Computed values

According to r²SCAN, KLi2As (Pmmn) has an enthalpy of formation of -0.72 eV/atom.
According to r²SCAN+U+rVV10, Cl2FTi (Immm) (remark: without scattering by spins) has a lattice thermal conductivity along the a axis at room temperature from the Boltzmann transport equation with r2SCAN+U of 10.78 W/mK, a lattice thermal conductivity along the b axis at room temperature (BTE, r2SCAN+U) of 12.07 W/mK, a r²SCAN+U Boltzmann transport lattice thermal conductivity κ_lat along [001] at room temperature of 1.07 W/mK, a κl,avg (300 K, isotopically pure, BTE, r²SCAN+U) of 8.11 W/mK and a lattice thermal conductivity along the most conductive direction at room temperature (BTE, r2SCAN+U) of 12.07 W/mK.
According to r²SCAN, Si2ThW (Pnma) has a modulus of elasticity in shear of 73 GPa and a Young's modulus of 188 GPa.
According to r²SCAN+rVV10, NaS8Sn4 (C2/m) has a spin polarization P of the electric current (P < 0 for minority spin) of 0.00 %, an rms group velocity of electrons at the Fermi energy of 4.90 10⁵ m/s, a smallest principal plasma frequency of 0.37 eV, a ρλ of 40.3 10⁻¹⁶ Ω m², a product of bulk resistivity and mean free path along the most favourable axis of 27.1 10⁻¹⁶ Ω m² and a plasma frequency ωp along a of 2.99 eV.
According to r²SCAN, InS3Y (Pnma) has a D_calc of 4.50 g/cc, an energy above the convex hull of competing phases of 54 meV/atom and a cohesive energy Ec of 4.61 eV/atom.
According to r²SCAN+U, Cu2LuO4 (I4_1/a) has a D_calc of 8.23 g/cc and an energy above the convex hull of competing phases of -34 meV/atom.
According to mBJ, FeSi-type GeRu has a calculated Eg^dir − Eg (mBJ) of 0.11 eV.
According to r²SCAN, Ga2MgZn (Pnma) has an enthalpy of formation of -0.09 eV/atom.
At the HSE06 level, Ge3O12Sr3Tm2 (Ia-3d) (remark: 4f levels left out) shows a calculated energy gap of 5.08 eV.
At the r²SCAN level, the (20-21) face of FeGeSc (P-62m) shows a γ_surf of 1.60 J/m^2.
According to PBEsol, on the structure from r²SCANh, monazite-type CrO4Sr has an electronic part of the relative permittivity from the PBEsol functional of 3.58.
At the r²SCAN level, Al3CoHf2 (P6_3/mmc) shows a cell volume per atom of 16.1 Å3/atom.
According to r²SCAN, HfMoO4 (Cmmm) (remark: without scattering by electrons or spins) has a lattice thermal conductivity along the a axis at 600 K from the Boltzmann transport equation with r2SCAN of 7.16 W/mK, a κL along b at 600 K (r2SCAN, phonon BTE) of 5.27 W/mK, a c-axis lattice thermal conductivity at 600 K from the Boltzmann transport equation with r2SCAN of 11.09 W/mK, a direction-averaged phonon thermal conductivity of the isotopically pure crystal at 600 K from the Boltzmann transport equation with r2SCAN of 7.89 W/mK and a lattice thermal conductivity along the most conductive direction at 600 K (BTE, r2SCAN) of 11.09 W/mK.
At the G₀W₀@PBEsol level, GePdSe (P2_13) (start: PBEsol) shows a G0W0/PBEsol hot-electron lifetime at 2 eV of 11.4 fs, an electron inelastic mean free path at 2 eV (G0W0 on top of PBEsol) of 4.1 nm, a quasihole lifetime at 2 eV from one-shot GW on top of PBEsol of 9.3 fs, a hole λ_inel (2 eV, G₀W₀ on PBEsol) of 2.6 nm and an electron inelastic mean free path at 5 eV (G0W0 on top of PBEsol) of 0.7 nm.
At the r²SCANh level, SrSnGeO5 (C2/c) shows a calculated min. direct gap of 4.31 eV, a calculated energy gap including spin-orbit interaction of 4.24 eV, a D_calc of 5.54 g/cc and an energy above the convex hull of competing phases of -22 meV/atom.
According to r²SCAN, from the optical spectrum, perovskite CaO3Rh (Pnma) has a conduction-electron plasma energy of 1.67 eV.
At the r²SCAN level, fluorite-type Ga2Pt shows a modulus of elasticity in shear of 23 GPa and a Young's modulus of 66 GPa.
At the r²SCAN level, NaLuMgMoO6 (P21) shows an enthalpy of formation of -2.79 eV/atom.
At the r²SCAN level, K4Fe2O5 (P21/c) shows a cell volume per atom of 16.6 Å3/atom.
At the r²SCAN level, La7O2Pb3 (Cmmm) shows a magnetization M of 0.00 μ_B/atom.
According to r²SCAN, La5PPb3 (P6_3/mcm) has a D_calc of 7.55 g/cc, an energy above the convex hull of competing phases of -6 meV/atom, a cohesive energy Ec of 4.57 eV/atom and a total DOS at the Fermi energy of 0.16 per eV per atom.
According to r²SCAN, AgSr3 (Pnma) (remark: the magnetic order is undecided) has a largest atom-resolved magnetic moment of 0.04 Bohr magnetons, a μ_0M_s of 0.03 T and a magnitude of the spin polarisation of the Fermi-level density of states of 1 %.
According to r²SCAN+rVV10, CaCuInTe3 (Cm) has a cell volume per atom of 34.0 Å3/atom.
At the r²SCAN level, AsCaLi (Pnma) shows a B0 of 46 GPa.